Computed values

LiPd2Mn in #225, (110) face, slab thickness = 8.5 Å / PW91 (remark: doubtful: it includes the strain energy of another functional's geometry) / surface formation energy: 1.19 J/m2
Cu5Ni in #10, (001) face, slab thickness = 6.2 Å / PBEsol (remark: doubtful: it includes the strain energy of another functional's geometry) / surface formation energy: 1.69 J/m2
Na4TlCl4Br in R-3m, (11-20) surface, 8.1 Å film / PET-OMAD-S (machine-learned potential) / surface formation energy: 0.28 J/m2
rock-salt MgS in Fm-3m, (001) surface, 10.4 Å film / PBE / surface formation energy: 0.39 J/m2
monoclinic hafnia, (010) face, slab thickness = 5.2 Å / r2SCAN / surface formation energy: 2.84 J/m2
Cu2SrAs2 in #139, (101) face, slab thickness = 7.7 Å / PET-MAD-S 1.6 (machine-learned potential) / surface formation energy: 0.73 J/m2
rutile titanium dioxide, (110) face, slab thickness = 9.7 Å / rVV10 (remark: doubtful: it includes the strain energy of another functional's geometry) / surface formation energy: 1.09 J/m2; vs observed: TiO2 (rutile, P42/mnm): mean surface energy 2.2 J/m² (surface enthalpy)
tetragonal tungsten disilicide in #139, (001) face, slab thickness = 11.8 Å / PBE / surface formation energy: 2.50 J/m2
cubic InSc3, (111) face, slab thickness = 10.3 Å / PBE (remark: doubtful: it includes the strain energy of another functional's geometry) / surface formation energy: 1.13 J/m2
Li2TaNbO6 in R-3, (11-20) surface, 10.4 Å film / MACE-MPA-0+D3(BJ) (machine-learned potential) / surface formation energy: 1.23 J/m2
MnP-type platinum monogermanide, (010) face, slab thickness = 5.6 Å / PBE / surface formation energy: 1.11 J/m2
hcp lanthanum, (10-10) face, slab thickness = 12.7 Å / revPBE+D3(BJ) (remark: doubtful: it includes the strain energy of another functional's geometry) / surface formation energy: 1.14 J/m2